First-principles data

Calculations on K₄BaBr₆ [Cmcm] with r2SCAN+rVV10 yield an electron m* (∥ a) of 0.44 mₑ, an electron effective mass along c of 0.74 mₑ and an electron effective mass along [010] of 0.79 mₑ.